Computed values

Compound & Symmetry & Case & Method & Result \\
\hline
Y3Sc2InN6 & P2/m, no. 10 & C replacing N (CN) (next to 2 Sc and 4 Y), 1 in every 12 substituted & r²SCAN & lattice constant a 4.769 Å; lattice constant b 4.736 Å; lattice constant c 7.552 Å; change in volume per atom 0.995 % \\
LiGaAs2O7 & C2, no. 5 & neutral O-site vacancy (VO) (site 1 of 4), 33 atoms/cell & HSE06 & computed widest gap near the Fermi level 3.561 eV; computed gap between filled and empty levels 3.561 eV \\